Calculated properties

TaN–monoclinic HfO$_2$–TaN junction with all three layers (001)-oriented, Ta atom (bonded to 2 O at 2.07 to 2.11 Å, 4 N at 2.12 to 2.52 Å and 1 Ta at 2.78 Å; bonded to the added O; in the electrode's outer plane) at O on N's site (in the electrode's outer plane) in a stack by LAK ΔSCF on r²SCAN geometries (remark: atoms' shifts narrowly missed their lab check; one small model of the interface; the stack has a lower, rebuilt form) → ΔE$_B$(Ta 4f) relative to the same atom in the defect-free system 0.09 eV
rutile tin(IV) oxide, Ta-for-Sn substitution adjacent to a N-for-O substitution (Ta$_\text{Sn}$–N$_\text{O}$), charge 0, atom: Ta with 1 N at 1.89 Å and 5 O at 2.01 to 2.15 Å, part of the defect by PBEsol ΔSCF on r²SCAN geometries (remark: such values missed their lab check, which had only other elements; the frozen core may make Ta's shifts 10 to 20% too large) → Ta 4f core-level shift with respect to Ta_Sn in the +1 charge state -1.13 eV